Computed values

Compound; Symmetry; Theory; Remark; Result
strontium manganese ruthenium oxide Sr2MnRuO6; No. 87; HSE06; -; "maximum atomic magnetic moment μ_max 3.22 μ_B; net magnetization 0.00 T"
Zn3FeAlO6; R3m; r2SCAN+U; -; "maximum atomic magnetic moment μ_max 3.69 μ_B; net magnetization 0.00 T; magnetic energy difference ΔE = E_other − EFM (lowest-energy other order) -292 meV per magnetic atom"
CCl2Cr2; No. 166; r2SCAN+rVV10; -; "maximum atomic magnetic moment μ_max 2.37 μ_B; net magnetization 0.00 T"
cobalt platinum oxide CoPt3O4; No. 12; r2SCAN+U; the magnetic order is undecided; "maximum atomic magnetic moment μ_max 2.56 μ_B; net magnetization 0.00 T; spin polarization ratio at the Fermi energy (absolute value) 0.0 %; magnetic energy difference ΔE = E_other − EFM (lowest-energy other order) -4 meV per magnetic atom"